First-principles data

Task: estimate the LDA on r2SCAN+rVV10 geometries result for an unsupported (010) nanosheet comprising 6 cationic layers of orthorhombic Pca21-Hf0.5Zr0.5O2 (c is the polar axis, cation planes alternate between Hf and Zr, 1×2 surface unit cell, nothing adsorbed) (remark: not checked against measurements).
Answer: energy of the uncleaved crystal above the bulk monoclinic phase (space group P21/c) 43.3 meV per cation

Task: estimate the PBEsol on r2SCAN geometries result for Ga migration by the vacancy mechanism in NiSi in Pnma (on Si's site, paired with a vacancy of Si, axes b < a < c) (remark: not checked against measurements).
Answer: Eb(solute–vacancy), with Eb > 0 for attraction -0.06 eV

Task: estimate the rev-vdW-DF2 result for the band of the in-plane vibration of H bonded to three Co (the lower in wavenumber of 2 such; one mode per cell) at the reacting site after the step EtSH → SEt* + H* (EtSH dissociates at a bond to H) on pristine Co(0001) (A_cell = 0.8 nm²) (remark: such values missed their lab check in r2SCAN+rVV10; the product may have lower forms).
Answer: harmonic frequency 877 1/cm

Task: estimate the HSE06 (partly with r2SCAN force constants) + T-matrix and Boltzmann transport result for a Si-on-Sb substitution in AlSb (-1 charge state, 1 × 10²⁰ defects per cm³, at 300 K within the relaxation time approximation, excluding scattering by free carriers) (remark: the same calculation in r2SCAN missed its lab check on dopants that give free carriers; the defect's scattering is probably a little low).
Answer: phonon frequency at 50% thermal conductivity accumulation 1.3 THz and phonon mean free path (MFP) at which cumulative κ reaches 50% of the total 430 nm

Task: estimate the rev-vdW-DF2 result for SiHF3 on the (110) surface of tungsten (remark: this method missed its lab check; some starts fell apart, so it may be short-lived).
Answer: E_ads (negative if bound) -0.22 eV and formation energy (gas-phase references: HF, SiH4, H2) -4.13 eV

Task: estimate the PBEsol on r2SCAN geometries result for vacancy-assisted Ti migration in tetragonal MoSi2 in I4/mmm, tetragonal (Mo-substitutional, in a pair with V_Mo, rich limits at Δμi = 0 or zero vacancy formation energy, whichever is reached first, without other compounds) (remark: the same calculation in r2SCAN missed its lab check; may not be converged with the cell's size; a structure wasn't relaxed in its final electronic state; an upper bound; diffusion in real samples may be far faster).
Answer: diffusion activation energy at the equilibrium vacancy concentration under Mo-rich conditions 9.84 eV and diffusion activation energy at the equilibrium vacancy concentration under Si-rich conditions 8.03 eV

Q: What does HSE06 hybrid DFT give for H in an interstitial position in α-Al2O3 (at the energy minimum of the migration path) (remark: not checked against measurements)?
A: The relaxation volume at charge -1, Fermi level at the top of the valence band is 5.2 Å3 and the charge-state -1 relaxation volume, Fermi level pinned to the conduction band edge is -3.0 Å3.

Q: What does HSE06 (relaxed in HSE06) give for the F_O defect in a-In-Ga-O (In/Ga = 2/1) (O site with d(O–Ga) = 1.90 Å and d(O–In) = 2.14, 2.20, 2.43 Å in the defect-free cell, εF at CBM, μ = ½E(F2) and ½E(O2)) (remark: a learned potential made the glass; not checked against measurements; one site in one model; includes a lasting rearrangement of the glass)?
A: The defect formation energy E^f[X^q] for q = -1 is 2.24 eV.